Calculations on Bi2Mg2Ba (space group No. 164) (temperature: 300) with r²SCAN+rVV10 yield a κph ∥ c (300 K, BTE, r2SCAN) of 6.76 W m-1 K-1.
With strained cells' stresses (r²SCAN+rVV10), we obtain for In2Ba4Te2Se5 (space group No. 127) a longitudinal modulus used as AMSET input of 58 GPa.
With r2SCAN, we obtain for Zn4Pt (111) (space group No. 229) a workfunction of 4.19 eV.
Calculations on Pd6O3BrCl5 (space group I-4m2) with r2SCAN yield a bulk modulus of 55 GPa.
With BSE on r²SCAN, we obtain for HNO3 (space group No. 8) a linear dichroism at the N 1s absorption edge of 21.66 Mb and a BSE core-exciton binding energy of the first N K-edge peak of 7.3 eV.
Calculations on BiKCs2 (space group No. 194) (temperature: 600, bands: hse06, carriers: holes, doping: 19) with AMSET without the carriers' screening of phonons (r²SCAN's bands fitted to HSE06's, with spin-orbit coupling) yield a hole mobility at 600 K (AMSET) of 1 cm² V⁻¹ s⁻¹, a hole mobility μh at 600 K along the second-highest-mobility axis (AMSET) of 0.0 cm² V⁻¹ s⁻¹, a Fröhlich scattering fraction for holes in the impurity-free crystal at 600 K of 90 %, a 1/τ_POP (holes, pure crystal, 600 K) of 591.1 per ps, an AMSET-calculated mobility at 600 K for a hole concentration of 10¹⁹ cm⁻³ of 0.0 cm² V⁻¹ s⁻¹ and a p-type conductivity at p = 10¹⁹ cm⁻³ and 600 K (AMSET) of 17 S/cm.
With rev-vdW-DF2, we obtain for tungsten diphosphide (space group No. 64) a magnetization M of 0.00 Bohr magnetons per atom.
With r²SCAN+U, we obtain for Ta2ZnCuO7 (space group No. 7) an atomic volume of 11.3 Å³/atom.
With r2SCAN, we obtain for KBa3O2 (space group Pmmn) a variation of reflectance R with polarisation at 633 nm of 31 points, a ⟨ε2^inter⟩ (λ = 800–2500 nm) of 9.3, a mean absorption cross section per unit volume of a small sphere in water at wavelengths from 700 to 1350 nm of 36.9 μm² per μm³ and a mean absorption cross section per unit volume of a small sphere in water at wavelengths from 400 to 700 nm of 23.4 μm² per μm³.
Calculations on HoLiS2 (space group No. 113) with r²SCAN+rVV10 yield an enthalpy of formation of -2.10 eV/atom.
With AMSET without the carriers' screening of phonons (r²SCAN's bands fitted to HSE06's, with spin-orbit coupling), we obtain for ZnCd2AsI3 (space group No. 6) a relative contribution of polar optical phonons to electron scattering in the pure crystal at 600 K of 96 %, a ratio of the maximum n-type power factor along the best axis to the worst-axis power factor at the same carrier concentration (AMSET, 600 K) of 1.3, a (S²σ)_max along the best-performing axis (n-type, T = 600 K, AMSET) of 2.8 μW/(cm K²), an electrical conductivity at an electron concentration of 10¹⁹ cm⁻³ and 600 K (AMSET) of 67 S/cm and an AMSET carrier mobility at an n-type doping level of 10¹⁹ cm⁻³ and T = 600 K of 42 cm² V⁻¹ s⁻¹.
With r2SCAN, we obtain for BiYCs3Sb (space group No. 49) an atomic volume of 52.4 Å³/atom.
With r²SCAN+rVV10, we obtain for MoHgAsPSe2 (space group No. 156) (non-spin-polarized) a calculated density of 6.90 g/cm3 and an atomisation energy per atom of 3.47 eV/atom.
With isotropic Eliashberg theory in PBEsol, we obtain for TiNb2 (space group P-3m1) an isotropic Migdal–Eliashberg critical temperature of 15.4 K. In the lab, TiNb2 (Im-3m) shows a superconducting temperature of 9.3 K.
Calculations on PdZnO3 (space group No. 148) with HSE06 yield a computed minimum direct band gap of 2.92 eV.
With r2SCAN, we obtain for OsRe3Tm2 (space group No. 194) (remark: 4f moments left out) a magnetization M of 0.00 Bohr magnetons per atom.